Simulation summary

Ni₂MgSi₂(1 1 4) surface [I4/mmm, tetragonal] (no spin) was studied in r²SCAN, where its vacuum work function equals 4.22 eV.